Task: estimate the ωB97M-V/SMD//B3LYP-D4 with 12 explicit outer waters plus a DLPNO-CCSD(T) correction found without them result for the aqueous equilibrium [Zn(H2O)6]²⁺ + H2PO4⁻ ⇌ [Zn(H2PO4)(H2O)5]⁺ + H2O (ligand, in any protonation state: phosphate) (remark: the same calculation in ωB97M-V/SMD missed its lab check; the method's mean absolute error on like measurements is 2.3 log units).
Answer: log10 of the complex formation constant at 25 °C 0.9

Task: estimate the ωB97M-V/C-PCM//B3LYP-D4 with no outer waters result for the aqueous equilibrium [In(H2O)6]³⁺ + C2H7NO ⇌ [In(C2H7NO)(H2O)4]³⁺ + 2 H2O (ligand, in any protonation state: ethanolamine) (remark: the same calculation in ωB97M-V/SMD missed its lab check).
Answer: log10 of the complex formation constant at 25 °C 12.2

Q: What does ωB97M-V/SMD//B3LYP-D4 with no outer waters give for the aqueous equilibrium [Ru(H2O)6]²⁺ + C3H4N2 ⇌ [Ru(C3H4N2)(H2O)5]²⁺ + H2O (ligand, in any protonation state: pyrazole) (remark: this method missed its lab check; the method's mean absolute error on like measurements is 8.1 log units)?
A: The log10 of the complex formation constant at 25 °C is 8.0 and the standard Gibbs free energy of reaction at 25 °C is -45.8 kJ mol⁻¹.

Task: estimate the ωB97M-V/SMD//B3LYP-D4 with 12 explicit outer waters result for the aqueous equilibrium [Ru(NH3)(H2O)5]³⁺ + NH3 ⇌ [Ru(NH3)2(H2O)4]³⁺ + H2O (remark: this method missed its lab check; the method's mean absolute error on like measurements is 1.8 log units).
Answer: log10 of the complex formation constant at 25 °C 7.6 and standard Gibbs free energy of reaction at 25 °C -43.7 kJ mol⁻¹

Task: estimate the ωB97M-V/C-PCM//B3LYP-D4 with no outer waters result for the reaction [Zn(H₂O)₆]²⁺ + C₄H₄O₅²⁻ ⇌ [Zn(C₄H₄O₅)(H₂O)₅] + H₂O in aqueous solution (ligand, in any protonation state: L-malate) (remark: the same calculation in ωB97M-V/SMD missed its lab check).
Answer: log10 of the complex formation constant at 25 °C 17.9

Q: What does r2SCAN-D4/SMD//B3LYP-D4 with no outer waters give for La(HO₂)₂(H₂O)₅+ + HO₂- = La(HO₂)₃(H₂O)₃ + 2 H₂O (in aqueous solution) (ligand, in any protonation state: peroxide) (remark: the same calculation in ωB97M-V/SMD missed its lab check; the method's mean absolute error on like measurements is 8.8 log units)?
A: The log10 of the complex formation constant at 25 °C is 9.2.

Q: What does ωB97M-V/C-PCM//B3LYP-D4 with no outer waters give for the aqueous equilibrium [Ba(H2O)9]²⁺ + C2O4²⁻ ⇌ [Ba(C2O4)(H2O)8] + H2O (ligand, in any protonation state: oxalate) (remark: the same calculation in ωB97M-V/SMD missed its lab check)?
A: The log10 of the complex formation constant at 25 °C is 8.5.

Q: What does LC-ωPBE-D3(BJ)/SMD//B3LYP-D4 with no outer waters give for [Cu(H₂O)₆]²⁺ + N₂H₄ ⇌ [Cu(N₂H₄)(H₂O)₅]²⁺ + H₂O in water (ligand, in any protonation state: hydrazine) (remark: the same calculation in ωB97M-V/SMD missed its lab check; the method's mean absolute error on like measurements is 8.8 log units)?
A: The log10 of the complex formation constant at 25 °C is 9.6.

Task: estimate the ωB97M-V/SMD//B3LYP-D4 with 12 explicit outer waters result for the aqueous equilibrium [Au(H2O)2]⁺ + C3H4N2 ⇌ [Au(C3H4N2)(H2O)]⁺ + H2O (ligand, in any protonation state: pyrazole) (remark: this method missed its lab check; the method's mean absolute error on like measurements is 1.8 log units).
Answer: log10 of the complex formation constant at 25 °C 9.5 and standard Gibbs free energy of reaction at 25 °C -54.0 kJ mol⁻¹

Q: What does r2SCAN-D4/SMD//B3LYP-D4 with 12 explicit outer waters give for the binding of the NO₃⁻ anion to [Fe(H₂O)₆]²⁺ yielding [Fe(NO₃)(H₂O)₅]⁺ + H₂O in water (ligand, in any protonation state: nitrate) (remark: the same calculation in ωB97M-V/SMD missed its lab check; the method's mean absolute error on like measurements is 1.9 log units)?
A: The log10 of the complex formation constant at 25 °C is -0.8.

Q: What does ωB97M-V/SMD//B3LYP-D4 with 12 explicit outer waters give for the aqueous equilibrium [Ga(C6H4O2)(H2O)4]⁺ + C6H4O2²⁻ ⇌ [Ga(C6H4O2)2(H2O)]⁻ + 3 H2O (ligand, in any protonation state: catecholate) (remark: this method missed its lab check; the method's mean absolute error on like measurements is 1.8 log units)?
A: The log10 of the complex formation constant at 25 °C is 18.0 and the standard Gibbs free energy of reaction at 25 °C is -102.7 kJ mol⁻¹.

Task: estimate the PBE0-D3(BJ)/SMD//B3LYP-D4 with no outer waters result for the aqueous ligand exchange [Fe(H₂O)₆]²⁺ + Cl⁻ → [FeCl(H₂O)₅]⁺ + H₂O (remark: the same calculation in ωB97M-V/SMD missed its lab check; the method's mean absolute error on like measurements is 8.8 log units).
Answer: log10 of the complex formation constant at 25 °C 8.2

Q: What does r2SCAN-D4/SMD//B3LYP-D4 with 12 explicit outer waters give for the aqueous equilibrium [VCl5(H2O)] + Cl⁻ ⇌ [VCl6]⁻ + H2O (remark: the same calculation in ωB97M-V/SMD missed its lab check; the method's mean absolute error on like measurements is 1.9 log units; a species often fell apart among outer waters)?
A: The log10 of the complex formation constant at 25 °C is -5.5.

Task: estimate the ωB97M-V/SMD//B3LYP-D4 with no outer waters result for [Fe(H₂O)₆]^3+ + NO₂^- <=> [Fe(NO₂)(H₂O)₅]^2+ + H₂O (aqueous) (ligand, in any protonation state: nitrite) (remark: this method missed its lab check; the method's mean absolute error on like measurements is 8.1 log units).
Answer: log10 of the complex formation constant at 25 °C 8.5 and standard Gibbs free energy of reaction at 25 °C -48.7 kJ mol⁻¹

Task: estimate the LC-ωPBE-D3(BJ)/SMD//B3LYP-D4 with no outer waters result for the aqueous equilibrium [Cu(C2H3N3)(OH)] + C2H2N3⁻ ⇌ [Cu(C2H2N3)2]⁻ + H2O (ligand, in any protonation state: 1,2,4-triazole) (remark: the same calculation in ωB97M-V/SMD missed its lab check; the method's mean absolute error on like measurements is 8.8 log units).
Answer: log10 of the complex formation constant at 25 °C 10.7

Q: What does ωB97M-V/C-PCM//B3LYP-D4 with no outer waters give for the aqueous equilibrium [Ce(H2O)9]⁴⁺ + F⁻ ⇌ [CeF(H2O)7]³⁺ + 2 H2O (remark: the same calculation in ωB97M-V/SMD missed its lab check)?
A: The log10 of the complex formation constant at 25 °C is 35.1.

Task: estimate the PBE0-D3(BJ)/SMD//B3LYP-D4 with no outer waters result for the aqueous equilibrium [Ca(H2O)9]²⁺ + H3SiO4⁻ ⇌ [Ca(H3SiO4)(H2O)6]⁺ + 3 H2O (ligand, in any protonation state: silicate) (remark: the same calculation in ωB97M-V/SMD missed its lab check; the method's mean absolute error on like measurements is 8.8 log units).
Answer: log10 of the complex formation constant at 25 °C 10.9

Task: estimate the r2SCAN-D4/SMD//B3LYP-D4 with 12 explicit outer waters result for the binding of the NO₃⁻ anion to [Zn(H₂O)₆]²⁺ yielding [Zn(NO₃)(H₂O)₅]⁺ + H₂O in water (ligand, in any protonation state: nitrate) (remark: the same calculation in ωB97M-V/SMD missed its lab check; the method's mean absolute error on like measurements is 1.9 log units).
Answer: log10 of the complex formation constant at 25 °C 0.8

Q: What does ωB97M-V/C-PCM//B3LYP-D4 with no outer waters give for Pb(NO₃)(H₂O)₄+ + NO₃- = Pb(NO₃)₂(H₂O)₂ + 2 H₂O (in aqueous solution) (ligand, in any protonation state: nitrate) (remark: the same calculation in ωB97M-V/SMD missed its lab check; a structure keeps a stray imaginary mode)?
A: The log10 of the complex formation constant at 25 °C is 7.7.

Q: What does PBE0-D3(BJ)/SMD//B3LYP-D4 with no outer waters give for the formation of [In(S₂O₃)(H₂O)₅]⁺ and H₂O from [In(H₂O)₆]³⁺ and S₂O₃²⁻ in aqueous solution (ligand, in any protonation state: thiosulfate) (remark: the same calculation in ωB97M-V/SMD missed its lab check; the method's mean absolute error on like measurements is 8.8 log units)?
A: The log10 of the complex formation constant at 25 °C is 20.8.

Task: estimate the LC-ωPBE-D3(BJ)/SMD//B3LYP-D4 with no outer waters result for Br⁻ binding to [AuBr₂(H₂O)₂]⁺ in water (giving [AuBr₃(H₂O)] + H₂O) (remark: the same calculation in ωB97M-V/SMD missed its lab check; the method's mean absolute error on like measurements is 8.8 log units).
Answer: log10 of the complex formation constant at 25 °C 19.6

Task: estimate the r2SCAN-D4/SMD//B3LYP-D4 with no outer waters result for the reaction [La(H₂O)₉]³⁺ + F⁻ ⇌ [LaF(H₂O)₈]²⁺ + H₂O in aqueous solution (remark: the same calculation in ωB97M-V/SMD missed its lab check; the method's mean absolute error on like measurements is 8.8 log units).
Answer: log10 of the complex formation constant at 25 °C 15.9

Q: What does ωB97M-V/SMD//B3LYP-D4 with no outer waters give for [NbF₅(H₂O)₂](aq) + F⁻(aq) ⇌ [NbF₆]⁻(aq) + 2 H₂O (remark: this method missed its lab check; the method's mean absolute error on like measurements is 8.1 log units)?
A: The log10 of the complex formation constant at 25 °C is 26.6 and the standard Gibbs free energy of reaction at 25 °C is -151.9 kJ mol⁻¹.

Task: estimate the LC-ωPBE-D3(BJ)/SMD//B3LYP-D4 with no outer waters result for NH₃ binding to [Ga(NH₃)₃(H₂O)₃]³⁺ in water (giving [Ga(NH₃)₄(H₂O)₂]³⁺ + H₂O) (remark: the same calculation in ωB97M-V/SMD missed its lab check; the method's mean absolute error on like measurements is 8.8 log units).
Answer: log10 of the complex formation constant at 25 °C 7.4

Task: estimate the ωB97M-V/SMD//B3LYP-D4 with no outer waters result for the aqueous equilibrium [Zn(H2O)6]²⁺ + CO3²⁻ ⇌ [Zn(HCO3)(OH)(H2O)3] + 2 H2O (ligand, in any protonation state: carbonate) (remark: this method missed its lab check; the method's mean absolute error on like measurements is 8.1 log units).
Answer: log10 of the complex formation constant at 25 °C 15.1 and standard Gibbs free energy of reaction at 25 °C -86.1 kJ mol⁻¹

Task: estimate the r2SCAN-D4/SMD//B3LYP-D4 with 12 explicit outer waters result for the aqueous complexation reaction Co(H₂PO₄)(H₂O)₅⁺ + H₂PO₄⁻ = Co(H₂PO₄)₂(H₂O)₄⁰ + H₂O (ligand, in any protonation state: phosphate) (remark: the same calculation in ωB97M-V/SMD missed its lab check; the method's mean absolute error on like measurements is 1.9 log units).
Answer: log10 of the complex formation constant at 25 °C 0.9

Task: estimate the ωB97M-V/C-PCM//B3LYP-D4 with no outer waters result for CH₅N binding to [Ru(H₂O)₆]³⁺ in water (giving [Ru(CH₅N)(H₂O)₅]³⁺ + H₂O) (ligand, in any protonation state: methylamine) (remark: the same calculation in ωB97M-V/SMD missed its lab check).
Answer: log10 of the complex formation constant at 25 °C 14.0

Q: What does r2SCAN-D4/SMD//B3LYP-D4 with 12 explicit outer waters give for the displacement of 2 H₂O from aqueous [Ru(H₂O)₆]³⁺ by one C₅H₈NO₂⁻ anion to form [Ru(C₅H₈NO₂)(H₂O)₄]²⁺ (ligand, in any protonation state: L-prolinate) (remark: the same calculation in ωB97M-V/SMD missed its lab check; the method's mean absolute error on like measurements is 1.9 log units)?
A: The log10 of the complex formation constant at 25 °C is 15.7.

Q: What does ωB97M-V/C-PCM//B3LYP-D4 with no outer waters give for the aqueous-phase conversion of [Bi(H₂O)₈]³⁺ to [Bi(C₂H₆O₇P₂)(H₂O)₆]⁺ by uptake of C₂H₆O₇P₂²⁻ and loss of 2 H₂O (ligand, in any protonation state: 1-hydroxyethane-1,1-diphosphonate) (remark: the same calculation in ωB97M-V/SMD missed its lab check)?
A: The log10 of the complex formation constant at 25 °C is 31.7.

Task: estimate the r2SCAN-D4/SMD//B3LYP-D4 with 12 explicit outer waters result for the binding of the H₂PO₄⁻ anion to [Mn(H₂O)₆]²⁺ yielding [Mn(H₂PO₄)(H₂O)₅]⁺ + H₂O in water (ligand, in any protonation state: phosphate) (remark: the same calculation in ωB97M-V/SMD missed its lab check; the method's mean absolute error on like measurements is 1.9 log units).
Answer: log10 of the complex formation constant at 25 °C 2.3

Task: estimate the ωB97M-V/C-PCM//B3LYP-D4 with no outer waters result for the aqueous equilibrium [Mo(H2O)6]³⁺ + NH2OH ⇌ [Mo(NH2OH)(H2O)5]³⁺ + H2O (ligand, in any protonation state: hydroxylamine) (remark: the same calculation in ωB97M-V/SMD missed its lab check).
Answer: log10 of the complex formation constant at 25 °C 8.3

Task: estimate the PBE0-D3(BJ)/SMD//B3LYP-D4 with no outer waters result for the aqueous equilibrium [Ba(H2O)9]²⁺ + C2H4NO2⁻ ⇌ [Ba(C2H4NO2)(H2O)8]⁺ + H2O (ligand, in any protonation state: glycinate) (remark: the same calculation in ωB97M-V/SMD missed its lab check; the method's mean absolute error on like measurements is 8.8 log units).
Answer: log10 of the complex formation constant at 25 °C 3.1